Computed values

| Crystal | Space group | expt. | Method | Remark | E$_{form}$ [eV per atom] |
|---|---|---|---|---|---|
| ZnTiO3 | Pna21 | ZnTiO3 (R-3): formation enthalpy -309.1 kcal/mol (298 K) | GGA-PBE | - | -2.31 |
| PbSi5Ge6 | Cm | - | GGA-PBEsol | - | 0.10 |
| AuGaTe$_2$ | P3m1 | - | GGA-PBEsol | doubtful: it includes the strain energy of another functional's geometry | 0.03 |
| Nb$_3$As | Pm-3n | - | rev-vdW-DF2 | doubtful: it includes the strain energy of another functional's geometry | -0.34 |